DFT results

At the r2SCAN meta-GGA level, BaCa2PdO5 (Immm) (remark: has imaginary modes) shows a most negative vibrational frequency of the lattice of -317 cm-1.

According to r²SCAN + SOC, conduction electrons in Ta3O6N (Cm) has a 900 K Seebeck coefficient when doped to 1e+18 carriers per cubic centimeter of -632 μV K⁻¹, a 900 K Seebeck coefficient when doped to 1e+19 carriers per cubic centimeter of -433 μV K⁻¹, a 900 K Seebeck coefficient when doped to 1e+20 carriers per cubic centimeter of -237 μV K⁻¹ and a 900 K Seebeck coefficient when doped to 1e+21 carriers per cubic centimeter of -61 μV K⁻¹.

According to HSE06 + SOC, CdSiSb2 (I-42d) has an intrinsic carrier concentration n_i at T = 600 K of 1.8e+15 cm⁻³ and an intrinsic carrier concentration n_i at T = 900 K of 9.4e+16 cm⁻³.

At the r2SCAN meta-GGA level, barite-type barium tetrafluoroberyllate shows a pressure coefficient of the highest-frequency mode of 6.1 cm-1/GPa, a mode Grüneisen parameter of the highest-frequency phonon of 0.39, a minimum mode Grüneisen parameter for frequencies at or above 50 cm-1 of 0.28 and a K_0 of 60 GPa.

At the r2SCAN meta-GGA level, Nb3Al2C (P4132) (at 300 K) (remark: metallic, and in good metals electrons carry most of the heat; the lattice part leaves out scattering by electrons, so may be too high) shows a lattice thermal conductivity of 14 W/(m K), a lattice contribution to thermal conductivity in the isotopically pure limit of 14 W/(m K), a κ_lat (grain size 100 nm) of 7.5 W/(m K), a phonon thermal diffusivity D_ph of 5.9 mm²/s, a heat capacity at constant volume (C_v) of 2.33 MJ/(m³ K) and an anharmonic phonon linewidth as a percentage of phonon frequency (weighted by heat capacity) of 0.31.

At the r²SCAN + SOC level, electrons in K2WO4 (C2/m) shows a 900 K Seebeck coefficient when doped to 1e+18 carriers per cubic centimeter of -625 μV K⁻¹, a 900 K Seebeck coefficient when doped to 1e+19 carriers per cubic centimeter of -428 μV K⁻¹, a 900 K Seebeck coefficient when doped to 1e+20 carriers per cubic centimeter of -242 μV K⁻¹ and a 900 K Seebeck coefficient when doped to 1e+21 carriers per cubic centimeter of -106 μV K⁻¹.

At the r²SCAN+U level, Mn3Nb6O11 (P-3m1) (remark: without LO-TO splitting) shows an ω_max(Γ) of 683 cm-1.

At the r²SCAN+rVV10 level, Au2SbF8 (C2/m) shows an average vibrational frequency of the gold atoms of 104 cm-1, an average vibrational frequency of the antimony atoms of 241 cm-1 and an average vibrational frequency of the fluorine atoms of 313 cm-1.